First-principles data

Q: What does rev-vdW-DF2//r2SCAN+rVV10 give for NH3 adsorbed on a full inhibitor layer of acetylacetone (enol) (bound by Hacac → C5H7O2* + ½ H2; 2.7 per nm²) on bare W(110) slab (supercell area of 1.48 nm²) (remark: r2SCAN+rVV10 missed its lab check on layers' densities and losses)?
A: The molecular adsorption energy (negative if bound) is -0.36 eV.

Task: estimate the r2SCAN+rVV10 result for MoOF4 adsorbed on a full inhibitor layer of (dimethylamino)trimethylsilane (bound by SiMe3(NMe2) + H* → SiC3H9* + C2H7N; 2.8 per nm²) on amorphous SiO2 with 4.1 OH per nm² (1.45 nm² cell) (remark: not checked against measurements; one patch of a glass that a learned potential made; the slab has a lower form).
Answer: molecular adsorption energy (negative if bound) -0.51 eV

Task: estimate the rev-vdW-DF2//r2SCAN+rVV10 result for bis(cyclopentadienyl)ruthenium adsorbed on a full inhibitor layer of butylphosphonic acid (bound by BuPO3H2 → PC4H10O3* + ½ H2; 5.4 per nm²), less one molecule per cell, on bare Cu(111) slab (supercell area of 1.48 nm²) (remark: not checked against measurements; the reference layer relaxed to a lower form).
Answer: molecular adsorption energy (negative if bound) -0.42 eV

Task: estimate the optB88-vdW//r2SCAN+rVV10 result for (3-aminopropyl)triethoxysilane adsorbed on OH-terminated amorphous Al2O3 (7.2 OH nm⁻²) (supercell area of 1.11 nm²) (remark: not checked against measurements; crowded by its periodic images; one patch of a glass that a learned potential made; the slab has a lower form).
Answer: molecular adsorption energy (negative if bound) -2.49 eV

Task: estimate the optB88-vdW//r2SCAN+rVV10 result for bis(ethylcyclopentadienyl)ruthenium adsorbed on a full inhibitor layer of ethanol (bound by EtOH → C2H5O* + ½ H2; 5.7 per nm²), less one molecule per cell, on bare Ru(0001) (1.57 nm² cell) (remark: not checked against measurements).
Answer: molecular adsorption energy (negative if bound) -0.88 eV

Task: estimate the optB88-vdW//r2SCAN+rVV10 result for dichlorobis(cyclopentadienyl)hafnium adsorbed on O-terminated TiN(111) with 1 ML O on the sites of the next N layer and H on 1/3 of the O atoms (supercell area of 0.93 nm²) (remark: not checked against measurements).
Answer: molecular adsorption energy (negative if bound) -1.17 eV

Task: estimate the rev-vdW-DF2//r2SCAN+rVV10 result for aniline adsorbed on aminated m-HfO2(001) (3.8 μ-NH2 and 3.8 μ-OH per nm²) (supercell area of 1.06 nm²) (remark: not checked against measurements; the slab has a lower form).
Answer: molecular adsorption energy (negative if bound) -0.82 eV

Task: estimate the ωB97M-V//r2SCAN+rVV10 result for HfCl4 adsorbed on a full inhibitor layer of dichlorodimethylsilane (bound by SiMe2Cl2 + H* → SiC2H6Cl* + HCl; 2.6 per nm²) on amorphous Si3N4 with surface densities of 4.3 NH2 and 4.3 NH per nm² (supercell area of 1.16 nm²) (remark: not checked against measurements; one patch of a glass that a learned potential made; the slab has a lower form).
Answer: molecular adsorption energy (negative if bound) -0.79 eV

Q: What does optB88-vdW//r2SCAN+rVV10 give for SiHCl3 adsorbed on H-passivated Si(100)-2×1 with each dimer atom bonded to one H (supercell area of 1.18 nm²) (remark: not checked against measurements)?
A: The molecular adsorption energy (negative if bound) is -0.42 eV.

Q: What does rev-vdW-DF2//r2SCAN+rVV10 give for tetraisopropoxohafnium adsorbed on bare Mo(110) slab (supercell area of 1.54 nm²) (remark: this method missed its lab check on desorption)?
A: The molecular adsorption energy (negative if bound) is -3.17 eV.